Simulation summary

CH3N* → CH2N* + H* on Al/Ru-terminated RuAl(110) / r²SCAN+rVV10//rev-vdW-DF2 (remark: the same calculation in rev-vdW-DF2 missed its lab check; the slab's lower magnetic state isn't used) / activation energy from the adsorbed reactant: 0.29 eV
reaction chd* → cyclo[CH2CHCHCHCHCH]* + H* on Mo(110) precovered with 2.3 (EtCp) per nm², 1.75 nm² cell, chd: 1,3-cyclohexadiene / rev-vdW-DF2 (remark: this method missed its lab check on clean surfaces' barriers) / activation energy from the adsorbed reactant: 0.19 eV
elementary step CH3C(O)2CHC(O)O* + * → CH3C(O)2CHCO* + O* on Rh(100) / RPBE//rev-vdW-DF2 / activation energy from the adsorbed reactant: 1.03 eV
reaction Ni(acac)2* → Ni(CH3C(O)CHC(CH2)O)(acac)* + H* on Ni/Si-terminated NiSi(111) precovered with 1.3 acac per nm², 1.54 nm² cell, acac: acetylacetonate / optB88-vdW//rev-vdW-DF2 (remark: the same calculation in rev-vdW-DF2 missed its lab check on clean surfaces' barriers) / activation energy from the adsorbed reactant: 1.19 eV / E_a,app (from the gas-phase reactant): -0.95 eV
the reaction BH2N(C(CH3)(NCH3))(CH3)* → BHN(C(CH3)(NCH3))(CH3)* + H* on Co(0001) / RPBE//rev-vdW-DF2 (remark: a lower, chelated state may have been missed) / activation energy from the adsorbed reactant: 0.63 eV
the reaction N2H4* → NH2NH* + H* on Ru(0001) precovered with 2.0 CH2CHCHCH2 per nm², 1.02 nm² cell / rev-vdW-DF2 (remark: this method missed its lab check on clean surfaces' barriers) / activation energy from the adsorbed reactant: 0.80 eV / E_a,rev (from separately adsorbed products): 1.58 eV / change in transition-state energy from the clean surface, with both energies relative to the gas: 0.47 eV
decomposition of *CCHCHC(C)C to *CCHCHCC and *C on O-modified Ir(211) (O adatom coverage 3.7 nm⁻²), cell cross-section 1.09 nm^2 / optB88-vdW//rev-vdW-DF2 (remark: the same calculation in rev-vdW-DF2 missed its lab check on clean surfaces' barriers; the layer rearranges into a higher form than its reference, and a lower one may exist) / activation energy from the adsorbed reactant: 1.46 eV / E_a,rev (from separately adsorbed products): 1.45 eV / change in transition-state energy from the clean surface, with both energies relative to the gas: 1.48 eV
the reaction Al(EtCp)Cl2* → Al(EtCp)Cl* + Cl* on Al/Ir-terminated IrAl(110) / r²SCAN+rVV10//rev-vdW-DF2 (remark: the same calculation in rev-vdW-DF2 missed its lab check; an adsorbate's ring lies on the surface, and has nearly left its metal) / activation energy from the adsorbed reactant: 0.46 eV
the reaction C2* → 2 C* on Si-terminated Mo5Si3(110) / optB88-vdW//rev-vdW-DF2 (remark: the same calculation in rev-vdW-DF2 missed its lab check) / activation energy from the adsorbed reactant: 1.71 eV
the reaction CH3CCH* → CH3CC* + H* on W(110) / optB88-vdW//rev-vdW-DF2 (remark: the same calculation in rev-vdW-DF2 missed its lab check) / activation energy from the adsorbed reactant: 1.15 eV / E_a,app (from the gas-phase reactant): -3.08 eV
the reaction Al(N(CH3)2)3* → Al(N(CH3)2)2* + N(CH3)2* on Al/Sc-terminated Al3Sc(111) precovered with 7.9 Br per nm², 2.03 nm² cell / RPBE//rev-vdW-DF2 (remark: the surface itself rearranges; the layer rearranges into a higher form than its reference, and a lower one may exist; only an estimate, as no saddle converged; the reactant is unbound in this method, so this means little) / activation energy from the adsorbed reactant: 2.81 eV
CH2NH* → CH2N* + H* on Co/Si-terminated CoSi2(110) / r²SCAN+rVV10//rev-vdW-DF2 (remark: the same calculation in rev-vdW-DF2 missed its lab check) / activation energy from the adsorbed reactant: 1.26 eV / E_a,app (from the gas-phase reactant): -0.89 eV